HISS run on wurtzite GaN [P6₃mc, #186], B_Ga–Li_Ga complex, spin magnetic moments of 0 and 1 μB in charge states 0 and -1, respectively (remark: the same atoms are lower as another defect) finished: mass-weighted displacement ΔQ between the charge states (0/-1) = 4.90 amu^½ Å, largest displacement of an atom between the charge states (0/-1) = 0.67 Å
HSE06 run on zincblende InP [F4̄3m, #216], Ag_In center, spin magnetic moments of 2 and 1 μB in charge states 0 and -1, respectively finished: mass-weighted displacement ΔQ between the charge states (0/-1) = 2.28 amu^½ Å, largest displacement of an atom between the charge states (0/-1) = 0.07 Å
HSE06+D3(BJ) run on an O dangling bond (backed by one Al) near the interface of amorphous Al2O3 on monolayer WSe2, 1.0 Å into the amorphous Al2O3 from interface 2 (remark: one site in one model; a metastable level; includes a wider rearrangement of the stack; not converged with the cell's size; this method missed its lab check; includes rebonding) finished: mass-weighted displacement ΔQ between the charge states (+1/0) = 5.3 amu^½ Å
HSE06 run on o-HfO₂ [Pca2₁, #29], Si_Hf center, spin magnetic moments of 1 and 0 μB in charge states +1 and 0, respectively finished: mass-weighted displacement ΔQ between the charge states (+1/0) = 4.30 amu^½ Å, largest displacement of an atom between the charge states (+1/0) = 0.32 Å
r2SCAN run on C [Fd3̄m, #227], Be_C–O_C complex, spin magnetic moments of 1 and 0 μB in charge states -1 and -2, respectively finished: mass-weighted displacement ΔQ between the charge states (-1/-2) = 0.57 amu^½ Å, largest displacement of an atom between the charge states (-1/-2) = 0.13 Å
HSE06 run on Si interstitial near the SiO₂/Si₃N₄ interface, 6.6 Å from interface 2 on the amorphous Si₃N₄ side, 4 N neighbours at q = +4, 1 H, 2 N and 1 Si neighbours at q = -2 (remark: one site in one model; its rebonding leaves an atom further out short of a bond; the defect moves or rebonds away from this site; not converged with the cell's size; this method missed its lab check; includes rebonding) finished: mass-weighted displacement ΔQ between the charge states (+2/0) = 8.9 amu^½ Å
HSE06 run on wurtzite ZnO, V_O–V_Zn complex, spin magnetic moments of 1 and 0 μB in charge states +1 and 0, respectively finished: mass-weighted displacement ΔQ between the charge states (+1/0) = 2.63 amu^½ Å, largest displacement of an atom between the charge states (+1/0) = 0.16 Å
HISS run on alpha-BeO, V_Be center, spin magnetic moments of 1 and 0 μB in charge states -1 and -2, respectively finished: mass-weighted displacement ΔQ between the charge states (-1/-2) = 0.94 amu^½ Å, largest displacement of an atom between the charge states (-1/-2) = 0.14 Å
DD-r2SCAN run on 4H-SiC [P6₃mc, #186], Ge_Si–V_Si complex, Si(h)–Si(h) pair, M = 2 μB (q = 0), M = 3 μB (q = -1), metastable at q = 0 (remark: the same atoms are lower as another defect; may be a broken-symmetry spin state; the pair isn't bound at some charges) finished: mass-weighted displacement ΔQ between the charge states (0/-1) = 0.66 amu^½ Å, largest displacement of an atom between the charge states (0/-1) = 0.06 Å
HSE06 run on β-Ga₂O₃, N_O–V_Ga complex, Ga site: 4-fold O coordination, mean distance 1.84 Å, O site: 3-fold Ga coordination, mean distance 1.87 Å, net moment 0 μB (q = -2) and 1 μB (q = -3) (remark: one charge is never the lowest (negative U); the pair isn't bound at some charges) finished: mass-weighted displacement ΔQ between the charge states (-2/-3) = 5.24 amu^½ Å, largest displacement of an atom between the charge states (-2/-3) = 0.65 Å
HSE06 run on O interstitial near the amorphous Al₂O₃/amorphous InGaZn₄O₇ interface, interface 1, 6.7 Å deep in a-InGaZn₄O₇, charge +2 bonded to 2 O, charge -2 bonded to 1 Ga + 1 In + 2 Zn (remark: one site in one model; the glass itself may hold the carrier; this method missed its lab check; includes rebonding) finished: mass-weighted displacement ΔQ between the charge states (+2/0) = 17.7 amu^½ Å
HSE06+D3(BJ) run on S-on-O substitution near the interface between an amorphous HfO₂ overlayer and a WS₂ monolayer, at a depth of 0.7 Å in amorphous HfO₂ from interface 1, 2-fold coordinated by Hf (remark: one site in one model; a metastable level; not converged with the cell's size; this method missed its lab check; includes rebonding) finished: mass-weighted displacement ΔQ between the charge states (+2/+1) = 20.4 amu^½ Å
DD-r2SCAN run on rocksalt MgO, Co_Mg center, spin magnetic moments of 1 and 0 μB in charge states +2 and +1, respectively (remark: the spin is unsure; a lower electronic state was found) finished: mass-weighted displacement ΔQ between the charge states (+2/+1) = 0.98 amu^½ Å, largest displacement of an atom between the charge states (+2/+1) = 0.06 Å
DD-r2SCAN run on anatase TiO2 [I41/amd], N on O's site, net spin 1 μB at charge +6 and 0 μB at charge +5, in a metastable form at charge +5 (remark: it has rearranged away from the named sites; one charge is never the lowest (negative U); an unsure charge correction) finished: mass-weighted displacement ΔQ between the charge states (+6/+5) = 3.01 amu^½ Å, largest displacement of an atom between the charge states (+6/+5) = 0.28 Å
HSE06 run on H_i in the interfacial region of SiO₂ on Ge(001), amorphous SiO₂ layer, 0.4 Å away from interface 2, bonded to 1 oxygen atom(s) when the charge is +1 and 1 when it is -1 (remark: one site in one model; includes a wider rearrangement of the stack; its rebonding leaves an atom further out short of a bond; the H stays a proton, with its electrons on the stack's own atoms; its depth differs with its charge; this method missed its lab check; includes rebonding) finished: mass-weighted displacement ΔQ between the charge states (+1/-1) = 13.6 amu^½ Å
HISS run on alpha-Al2O3 [R-3c], In on Al's site, net spin 1 μB at charge +1 and 0 μB at charge 0 finished: mass-weighted displacement ΔQ between the charge states (+1/0) = 1.77 amu^½ Å, largest displacement of an atom between the charge states (+1/0) = 0.15 Å
HSE06 run on H_i in the interfacial region of SiO₂ on Si(001), amorphous SiO₂ layer, 0.6 Å away from interface 1, bonded to 2 silicon atom(s) when the charge is +1 and 1 when it is -1 (remark: one site in one model; its depth differs with its charge; this method missed its lab check; includes rebonding) finished: mass-weighted displacement ΔQ between the charge states (+1/-1) = 6.9 amu^½ Å
HISS run on zincblende ZnSe [F4̄3m, #216], Seᵢ center, spin magnetic moments of 1 and 0 μB in charge states +1 and 0, respectively finished: mass-weighted displacement ΔQ between the charge states (+1/0) = 3.43 amu^½ Å, largest displacement of an atom between the charge states (+1/0) = 0.19 Å
HSE06 run on Ta_Hf near the a-HfO₂/a-SiO₂ interface, at a depth of 0.1 Å in amorphous HfO₂ from interface 2, 7-fold coordinated by O (remark: one site in one model; includes a wider rearrangement of the stack; this method missed its lab check; includes rebonding) finished: mass-weighted displacement ΔQ between the charge states (+1/-1) = 18.4 amu^½ Å
HSE06 run on an O vacancy near the interface of HfO2 on Ga-terminated GaAs(001), 0.4 Å into the amorphous HfO2 from interface 2, the lower cation-terminated (001) face of GaAs against HfO2, at a site bonded to 2 Ga + 1 Hf (remark: one site in one model; one charge is only metastable; this method missed its lab check; includes rebonding) finished: mass-weighted displacement ΔQ between the charge states (0/-2) = 17.8 amu^½ Å
HISS run on HfZrO₄ [Pc, #7], Fe_Hf center, total magnetization (μB): 4 for q = +2, 5 for q = +1, metastable minimum for q = +1 (remark: the same atoms are lower as another defect) finished: mass-weighted displacement ΔQ between the charge states (+2/+1) = 2.79 amu^½ Å, largest displacement of an atom between the charge states (+2/+1) = 0.43 Å
HSE06 run on c-Si, B_Si–Siᵢ complex, spin magnetic moments of 1 and 0 μB in charge states 0 and -1, respectively (remark: one charge is never the lowest (negative U)) finished: mass-weighted displacement ΔQ between the charge states (0/-1) = 2.18 amu^½ Å, largest displacement of an atom between the charge states (0/-1) = 0.26 Å
r2SCAN run on cubic GaAs, Zn_Ga–V_Ga complex, spin magnetic moments of 2 and 1 μB in charge states 0 and -1, respectively (remark: the same atoms are lower as another defect; it has rearranged away from the named sites; the spin is unsure) finished: mass-weighted displacement ΔQ between the charge states (0/-1) = 13.23 amu^½ Å, largest displacement of an atom between the charge states (0/-1) = 1.32 Å
HSE06 run on hexagonal La2O3 [P-3m1], Fe on La's site, net spin 7 μB at charge +2 and 6 μB at charge +1 finished: mass-weighted displacement ΔQ between the charge states (+2/+1) = 6.11 amu^½ Å, largest displacement of an atom between the charge states (+2/+1) = 0.75 Å
DD-r2SCAN run on wurtzite AlN, Sc_Al–Hᵢ complex, spin magnetic moments of 1 and 0 μB in charge states 0 and -1, respectively (remark: one charge is never the lowest (negative U)) finished: mass-weighted displacement ΔQ between the charge states (0/-1) = 1.47 amu^½ Å, largest displacement of an atom between the charge states (0/-1) = 0.27 Å
HSE06+D3(BJ) run on Mo vacancy near the amorphous HfO₂/monolayer MoS₂ interface, distance 3.0 Å from interface 1 into the MoS₂ monolayer, site bonded to 6 S atoms (remark: one site in one model; includes a wider rearrangement of the stack; the carrier is trapped on other atoms nearby; not converged with the cell's size; this method missed its lab check; includes rebonding) finished: mass-weighted displacement ΔQ between the charge states (0/-2) = 19.8 amu^½ Å
HSE06 run on interstitial O near SiO₂ on Si-strained Si₀.₇₅Ge₀.₂₅(001), 1.7 Å into the Si₀.₇₅Ge₀.₂₅ from interface 1, 3 Si neighbours at charge +2, 2 Si at charge 0 (remark: one site in one model; a metastable level; its rebonding leaves an atom further out short of a bond; this method missed its lab check; includes rebonding) finished: mass-weighted displacement ΔQ between the charge states (+2/+1) = 9.2 amu^½ Å